Within MACE-MPA-0 (machine-learned potential), the (001) surface of SrReO3 in C2/m (12.5 Å slab) is found to have a surface energy γ of 1.04 J m⁻².

The (110) surface of Ti2ZnAl in P4/mmm (5.9 Å slab) was studied in HSE, where its E_vac − EF equals 3.84 eV.

Te substituting for Cl in PdSe6Cl2 in P21/c (25% Te) was studied in HSE06+D3(BJ), where its calculated largest gap near EF equals 0.331 eV and its calculated highest occupied to lowest unoccupied eigenvalue gap equals 0.000 eV.

As measured, Rb2Te (phase not stated) has an ionisation energy of 3.7 eV (photoemission threshold). The (010) surface of anti-PbCl2-type dirubidium telluride (5.5 Å slab) was studied in vdW-DF3-opt2, where its valence band maximum below the vacuum level equals 2.80 eV.

rutile molybdenum(IV) oxide in P4_2/mnm was studied in SCAN+rVV10, where its density of electronic states g(E) within roughly 0.4 eV on either side of the Fermi level equals 0.236 states/eV per atom, its spin polarization near EF equals 98.74 % and its maximum local spin moment equals 1.855 μB.

Ti2MoAl3 in Cmmm was studied in PET-OMat-S (machine-learned potential), where its cell volume per atom equals 15.8 A^3/atom.

The (100) surface of Hf4RuRh3 in I4/mmm (6.8 Å slab) was studied in r²SCAN, where its density of electronic states g(E) within roughly 0.2 eV on either side of the Fermi level equals 0.706 states/eV per atom.

YZn2Al2 in Fmmm was studied in HSE, where its cell volume per atom equals 18.5 A^3/atom.

A neutral Cs vacancy in Cs2TcCl4I2 in I4/mmm (36-atom cell) was studied in HSE12, where its density of electronic states g(E) within roughly 0.4 eV on either side of the Fermi level equals 0.302 states/eV per atom.

Within r²SCAN, the (100) surface of TiCu4 in Pnma (6.7 Å film) is found to have a calculated band gap Eg of 0.00 eV.

An isolated sheet of AuPS2 in Pm (1-layer) was studied in rev-vdW-DF2, where its formation energy from the elements equals -0.07 eV/atom.

Mg4CoIr3Sn4 in I-42m was studied in GGA-PBEsol, where its cell volume per atom equals 18.9 A^3/atom.

Within GAM, a P_{Sb} center in SrYSb in I4/mmm (25% P-doped) is found to have a density of electronic states g(E) within roughly 0.4 eV on either side of the Fermi level of 1.038 states/eV per atom.

Within r²SCAN, the (110) surface of VPt4 in I4/m (13.0 Å slab) is found to have a density of electronic states g(E) within roughly 0.2 eV on either side of the Fermi level of 1.174 states/eV per atom.

Lu6IrO12 in R-3 was studied in GGA-PBEsol, where its cell volume per atom equals 12.6 A^3/atom.

Within SevenNet-0 (machine-learned potential), Sc2Pt2Ga3Al in Cm is found to have a cell volume per atom of 17.4 A^3/atom.

Within TM, the (100) surface of ordered In2S1.5Se1.5 in C2 (14.7 Å slab) is found to have a calculated band gap Eg of 0.71 eV.

As substituting for Te (site 2 of 6) in BiSb2GaTe6 in P1 (1 in 18) was studied in rVV10 (remark: doubtful: the cells may differ in a second way, such as a distortion that only some of them made, so their differences needn't come from the stated change), where its substitution energy E_sub equals 0.45 eV.

Within HSE, Hf2Ge in P-62m is found to have a density of electronic states g(E) within roughly 0.4 eV on either side of the Fermi level of 0.351 states/eV per atom.

The (001) surface of Ni4S in P-421c (10.0 Å film) was studied in MS1, where its E_vac − EF equals 4.33 eV.

The (110) surface of CsCl-type SmTl (5.5 Å slab) was studied in GGA-PBEsol (remark: doubtful: the cells may differ in a second way, such as a distortion that only some of them made, so their differences needn't come from the stated change), where its surface energy γ equals 0.72 J m⁻².

A neutral Co_{Fe} center in BaFeCoP2 in I-4m2 (25-atom cell, chemical potentials of the pure elements) was studied in rev-vdW-DF2 (remark: doubtful: it includes the strain energy of another functional's geometry), where its energy of formation equals 0.11 eV.

Within r²SCAN, a Cd_{Ga} center in Sr2Ni9Ga in Cmmm (1-in-4 replacement) (remark: doubtful) is found to have a substitution energy E_sub of 1.16 eV.

The (100) surface of Pb2HfRuO6 in I4/m (11.3 Å slab) was studied in r²SCAN, where its valence band maximum below the vacuum level equals 4.58 eV.

A Ti_{Ta} center in TiAl3-type TaPd3 (1-in-9 replacement) was studied in GGA-PBEsol, where its density of electronic states g(E) within roughly 0.4 eV on either side of the Fermi level equals 0.400 states/eV per atom.

Within r²SCAN, the (001) surface of LuAgTe2 in P-42_1m (9.2 Å slab) is found to have a calculated Eg (direct) of 2.203 eV.

An In_{Hg} center in ordered Cd0.75Hg0.25S in Pm (1-in-4 replacement) was studied in TASK, where its calculated largest gap near EF equals 1.919 eV and its calculated highest occupied to lowest unoccupied eigenvalue gap equals 0.000 eV.

A Ga_{Si} center (site 7 of 7) in GeSi13 in Cm (1-in-65 replacement) was studied in PET-OMat-S (machine-learned potential), where its substitution energy E_sub equals 0.32 eV.

Within rVV10, a neutral Vac_{Br} center in VBr2I in Cmcm (32-atom simulation cell) is found to have a density of electronic states g(E) within roughly 0.4 eV on either side of the Fermi level of 0.606 states/eV per atom, a spin polarization near EF of 90.78 %, a total spin moment ms of the cell of 17 μB and a maximum local spin moment of 2.042 μB.

W substituting for Nb in Ta2NbN3 in P-6 (1 in 6) was studied in GGA-PBEsol, where its density of electronic states g(E) within roughly 0.4 eV on either side of the Fermi level equals 0.178 states/eV per atom.

A neutral N_{i} center in InGa6AlN8 in F-43m (32-atom simulation cell) was studied in RS-DDH, where its calculated largest gap near EF equals 1.863 eV, its calculated highest occupied to lowest unoccupied eigenvalue gap equals 1.863 eV, its total spin moment ms of the cell equals 1 μB and its maximum local spin moment equals 0.469 μB.

Within HSE, the (001) surface of RbInPo in Cmcm (5.5 Å slab) (remark: doubtful: it includes the strain energy of another functional's geometry) is found to have a surface energy γ of 0.24 J m⁻².